RPBE//rev-vdW-DF2 run on decomposition of TiCl3* to TiCl2* + Cl* over silicon-terminated C54 TiSi2(111) with additional preadsorbed silicon (13.2 atoms/nm²), A = 1.36 nm² (remark: the search may have missed a lower arrangement of the layer) finished: activation barrier from the adsorbed reactant = 1.19 eV
r2SCAN+rVV10//rev-vdW-DF2 run on CO2* → CO* + O* on Co(0001) (remark: the same calculation in rev-vdW-DF2 missed its lab check) finished: activation barrier from the adsorbed reactant = 0.09 eV, energy of the transition state relative to the gas-phase reactant = -0.14 eV
optB88-vdW//rev-vdW-DF2 run on reaction Pt(MeCp)(CH3)* → Pt(CH3)* + (MeCp)* on Si-terminated PtSi(011) (axes b < a < c) (remark: the same calculation in rev-vdW-DF2 missed its lab check; the saddle has no imaginary mode on a rigid slab) finished: activation barrier from the adsorbed reactant = 0.09 eV
RPBE//rev-vdW-DF2 run on the reaction CH3C(CH)OH* → CH2C(CH)OH* + H* on Ru(10-11) finished: activation barrier from the adsorbed reactant = 0.76 eV